Simulation summary

| formula | space group | theory | remark | energy of mixing from MgSe and BeSe in the F-43m structure [meV/atom] |
|---|---|---|---|---|
| MgBeSe$_2$ | P-4m2 | SOGGA | doubtful: the cell and its end members may not have kept one structure | 70.66 |